Calculated properties

With HSE06, we obtain for monoclinic hexaindium heptasulfide (P21/m, No. 11) (remark: with a gap too narrow to bar tunnelling) a drain-induced barrier lowering of the p-type transistor of 83 mV/V and a subthreshold swing of the p-type transistor of 74 mV per decade.